DFT results

GGA-PBEsol run on Cu4In4Se7S (space group Imm2) finished: CuInS2–CuInSe2 mixing energy (P-4m2 endmembers as reference) = 2.766 meV atom⁻¹